## SrBi2Te4 in Pnma, neutral Bi vacancy, Bi-rich
r²SCAN results
formation energy E_f: 1.96 eV

## Sb8Te9 in R-3m, v_Te^×, Te-rich conditions
r²SCAN+rVV10 results
formation energy E_f: 1.58 eV

## Pd2AuGa in P4/mmm, v_Ga^×, Ga-rich conditions
r²SCAN+rVV10 results
formation energy E_f: 1.55 eV

## La3AgN in Cmcm, neutral N vacancy, N-rich
r²SCAN results
formation energy E_f: 2.89 eV

## LaBi3Te6 in P21/m, v_Te^×, Te-rich conditions
r²SCAN+rVV10 results
formation energy E_f: 1.60 eV

## Dy2MgSnO6 in P21/c, v_O^×, O-rich conditions
r²SCAN results
formation energy E_f: 5.18 eV

## Li2SnN2 in I-42d, v_N^×, N-rich conditions
r²SCAN results
formation energy E_f: 2.00 eV

## BaCu2GeS4 in P3121, neutral Cu vacancy, Cu-rich
r²SCAN results
formation energy E_f: 0.58 eV

## CsMoN2 in Pbcm, v_N^×, N-rich conditions
r²SCAN results
formation energy E_f: 2.74 eV

## Mg2Ag5Al in P4/mmm, v_Mg^×, Mg-rich conditions
r²SCAN results
formation energy E_f: 0.79 eV

## tungsten hexaazide (W(N3)6) in P-3, v_W^×, W-rich conditions
r²SCAN+rVV10 results
formation energy E_f: 1.52 eV

## NaRh2Sb in Fm-3m, v_Sb^×, Sb-rich conditions
r²SCAN+rVV10 results
formation energy E_f: 3.80 eV

## CuHf6N4 in R-3m, v_N^×, N-rich conditions
r²SCAN results
formation energy E_f: 3.77 eV

## LiBiSi2O6 in C2/c, neutral Si vacancy, Si-rich
r²SCAN results
formation energy E_f: 11.39 eV

## Cd2ZnS3 in Cc, v_Cd^×, Cd-rich conditions
r²SCAN+rVV10 results
formation energy E_f: 4.21 eV

## GaIr2O6 in P321, v_O^×, O-rich conditions
r²SCAN results
formation energy E_f: 3.60 eV

## inverse spinel zinc orthostannate in Imma, v_Zn^×, Zn-rich conditions
r²SCAN results
formation energy E_f: 5.69 eV

## Y2ScN3 in P-3m1, v_N^×, N-rich conditions
r²SCAN results
formation energy E_f: 2.74 eV

## cubic cadmium sulphide in F-43m, v_Cd^×, Cd-rich conditions
r²SCANh results
formation energy E_f: 4.49 eV

## lanarkite-type dilead molybdate, v_O^×, O-rich conditions
r²SCAN results
formation energy E_f: 3.98 eV

## K2SrTa2O7 in I4/mmm, neutral O vacancy, O-rich
r²SCAN results
formation energy E_f: 5.07 eV

## K2PtCl6-type rubidium hexachlorozirconate, v_Cl^×, Cl-rich conditions
r²SCAN+rVV10 results
formation energy E_f: 4.20 eV

## La2InTe in R-3m, v_In^×, In-rich conditions
r²SCAN+rVV10 results
formation energy E_f: 1.80 eV

## CdSnAsP in I212121, neutral Cd vacancy, Cd-rich
r²SCAN+rVV10 results
formation energy E_f: 2.44 eV

## Ni2GaAs in P21/c, v_Ga^×, Ga-rich conditions
r²SCAN results
formation energy E_f: 1.97 eV

## KAgZrS3 in P21/m, neutral S vacancy, S-rich
r²SCAN+rVV10 results
formation energy E_f: 1.89 eV

## Y2Rh3Sn5 in Cmc21, v_Y^×, Y-rich conditions
PBEsol results
formation energy E_f: 3.03 eV

## LiCuO in I4/mmm, v_O^×, O-rich conditions
r²SCAN results
formation energy E_f: 4.47 eV

## Na2TeO4 in Pbcn, neutral O vacancy, O-rich
r²SCAN+rVV10 results
formation energy E_f: 2.40 eV

## NbIr2 in I41/amd, v_Ir^×, Ir-rich conditions
r²SCAN results
formation energy E_f: 2.56 eV

## MgSb2Te4 in R-3m, v_Sb^×, Sb-rich conditions
r²SCAN+rVV10 results
formation energy E_f: 0.85 eV

## Ga5As3Te3 in Cm, v_Ga^×, Ga-rich conditions
r²SCAN results
formation energy E_f: 2.11 eV